Calculated properties

crystal & case & functional & remark & ⁶⁹Ga quadrupole coupling constant [MHz] \\
\hline
hexagonal gallium mononitride & Au at an interstitial site ($\mathrm{Au_{i}}$), charge +2, spin 1/2, about Cs symmetry, nucleus: Ga with 4 N at 1.90 to 2.01 Å and 1 Ga at 2.73 Å, 5.69 Å from the atom with the most spin & DD-PBE0 on HSE06 geometries & the sign means little, as η is near 1 & -31.1 \\